DD-RSH-CAM run on 3C-silicon carbide (F-43m, cubic), K on the C site (remark: this charge state isn't settled) finished: shortest K–Si bond length, q = +1 = 2.64 Å, off-centre displacement of the K atom at charge +1 = 0.02 Å, shortest K–Si bond length, q = 0 = 2.67 Å, off-centre displacement of the K atom at charge 0 = 0.03 Å
DFT (r2SCAN) run on ordered Ge0.25Si0.75 (P-4m2, tetragonal), K on the Si site, an ordered alloy, on the 2g site with 2 Si + 2 Ge neighbours at a mean 2.38 Å finished: shortest K–Si bond length, q = +1 = 2.93 Å, off-centre displacement of the K atom at charge +1 = 1.06 Å, shortest K–Si bond length, q = 0 = 2.99 Å, off-centre displacement of the K atom at charge 0 = 1.14 Å
DD-RSH-CAM run on zinc-blende Ge0.5Si0.5 (F-43m, cubic), K on the Ge site (remark: this charge state isn't settled) finished: shortest K–Si bond length, q = -2 = 2.77 Å, off-centre displacement of the K atom at charge -2 = 1.38 Å